Computed values

Y5IrZn4 (space group P4/mmm) | DFT (r2SCAN) | formation energy -0.49 eV atom⁻¹
YPdPtIn (space group P-3m1) | DFT (r2SCAN) | L* (CIELAB colour) 74 | CIE a* 3 | CIELAB b* (+ yellow, − blue) 6 | CIELAB chroma C* 7
Fe6CoRh (space group P4/mmm) | DFT (r2SCAN) | formation energy -0.12 eV atom⁻¹
ScHfZn4 (space group Pmmm) | DFT (r2SCAN) (remark: metallic, and in good metals electrons carry most of the heat) | Pugh ratio (K/G) 1.50 | longitudinal wave velocity 4.94 km/s | transverse elastic wave velocity vt 2.93 km/s | average sound speed v_avg 3.25 km/s | θ_Debye 378 K | theoretical minimum κL 0.92 W/(m K)